Calculated properties

We ran PBEsol on a neutral Ca vacancy (site 2 of 2) in Ca4Sn3GeN8 in R-3m (32-atom cell) and found that its net spin moment of the cell is 1.966 μB and its largest spin moment on one atom is 0.178 μB.
We ran HSE06 on a Rh dopant on a Nb site in C15 NbCo₂ in Fd3̄m (substitution level 1/8) (remark: doubtful: the cells may be in different spin or electronic states, so their differences needn't come from the stated change) and found that its density of states within about 0.4 eV of the Fermi level is 0.448 states/eV per atom and its net spin moment of the cell is 36.29 μB.
We ran HSE06 on a neutral Cs vacancy in Cs2IrPdO6 in P-3m1 (30-atom cell, from the pure elements) (remark: not the ground state; doubtful: it includes the strain energy of another functional's geometry) and found that its formation energy is 5.4 eV.
We ran PBEsol on a Ti dopant on a Ga site (site 2 of 2) in monoclinic gallium(III) selenide (substitution level 1/12) and found that its substitution energy is -0.1 eV.
We ran PBEsol on the (110) facet of B2 SmTl (slab thickness = 13.7 Å) and found that its net magnetic moment is 3.0 μB per atom.
When Ti5NbIr6 in Immm is calculated with PBEsol, the elastic Debye temperature is 367.0 K.
When the (112̄0) facet of Ru₂BiO₆ in P3̄1m (slab thickness = 10.4 Å) is calculated with mBEEF, the work function is 5.6 eV.
We ran r2SCAN on Al2InGa3PAs5 in R3 and found that its mean electron effective mass is 0.09 electron masses.
When a P dopant on a Ge site (site 6 of 7) in ordered Sn₀.₅Ge₀.₄₃₇₅Si₀.₀₆₂₅ in P1 (substitution level 1/14) is calculated with r2SCAN, the lattice constant a is 4.321 Å, the lattice constant b is 7.534 Å, the lattice constant c is 14.72 Å, the mean distance from the doped site to its 4 nearest neighbours is 2.539 Å and the change in volume per atom is -0.181 %.
We ran r2SCAN on the (010) facet of ordered Rb₀.₆Li₀.₄I in Immm (slab thickness = 9.1 Å) (remark: doubtful: the cells may differ in a second way, such as a distortion that only some of them made, so their differences needn't come from the stated change) and found that its surface energy is 0.1 J/m².
When a Zr dopant on an Y site in YAl₆ in P4/nbm (substitution level 1/4) is calculated with PBEsol, the substitution energy is 0.8 eV.
We ran r2SCAN on a neutral N interstitial in Ru₂PtAl₃ in Cmmm (24-atom host supercell, chemical potentials taken from the elemental phases) and found that its formation energy is 1.7 eV.
When a Pb dopant on a Sb site (3-fold site) in a sheet of Sc₂Sb₂Se₃Te₃ (25% Pb-doped) is calculated with WC, the calculated widest gap near the Fermi level is 0.392 eV and the calculated gap between filled and empty levels is 0.000 eV.
We ran r2SCAN on Nb₃GaN in Cmcm and found that its density of states within about 0.4 eV of the Fermi level is 0.445 states/eV per atom, its shear modulus (Hill average) is 100.2 GPa, its Young's modulus (Hill average) is 260.8 GPa, its Poisson's ratio (Hill average) is 0.302, its longitudinal speed of sound in a polycrystal is 6.527 km/s and its transverse speed of sound in a polycrystal is 3.475 km/s.
We ran PBEsol on the (100) surface of Ga8Al3 in C2/m (4.3 Å film) and found that its surface energy is 0.8 J/m².
When Co₂NiPt₃Cu₈ in C2 is calculated with EAM (force field), the shear modulus (Hill average) is 55.55 GPa, the Young's modulus (Hill average) is 149.9 GPa, the highest zone-centre vibration of the computed cell is 288.3 cm⁻¹, the energy of mixing from CoPt2Cu4 and CoNi2Cu4 in the Immm structure is -0.154 meV/atom, the Poisson's ratio (Hill average) is 0.350 and the longitudinal speed of sound in a polycrystal is 4.330 km/s.
When a neutral La vacancy (next to 1 As, 2 Bi and 3 Te) in La6Bi2AsTe3 in P-1 (36-atom cell, from the pure elements) is calculated with SG4 (remark: doubtful: it includes the strain energy of another functional's geometry), the formation energy is 3.1 eV.
We ran HSE12s on the (11-20) surface of Pt2PdTe6 in P-31m (10.5 Å film) and found that its density of states within about 0.2 eV of the Fermi level is 0.334 states/eV per atom.
We ran r2SCAN on a Cd dopant on a Si site in 3C-silicon carbide (substitution level 1/27) and found that its net spin moment of the cell is 2 μB and its largest spin moment on one atom is 0.198 μB.
We ran rev-vdW-DF2 on the (100) facet of Pd₇SnGe₂ in I4/mmm (slab thickness = 4.0 Å) (remark: doubtful) and found that its density of states within about 0.2 eV of the Fermi level is 0.477 states/eV per atom.
We ran HISS on CaInGe in P6₃/mmc and found that its bulk modulus is 47 GPa.
We ran rMS-RPBEl on the neutral Y vacancy (next to 4 As and 2 Sb) in ordered YAs₀.₇₅Sb₀.₂₅ in Cmmm (32-atom host supercell, chemical potentials taken from the elemental phases) (remark: doubtful: it includes the strain energy of another functional's geometry) and found that its formation energy is 5.5 eV.
We ran PBEsol+DMFT on a Co dopant on a Mg site (site 1 of 2) in magnesium orthovanadate (Mg₃V₂O₈) in Cmce (substitution level 1/6) and found that its largest lasting moment of a d shell in the paramagnet is 2.805 μB and its largest instantaneous moment of a d shell is 2.848 μB.
We ran r2SCAN on Te substituting for S (site 2 of 2) in HfZr3S6 in C2/m (1 in 18) (remark: doubtful: the cells may differ in a second way, such as a distortion that only some of them made, so their differences needn't come from the stated change) and found that its substitution energy is 1.8 eV.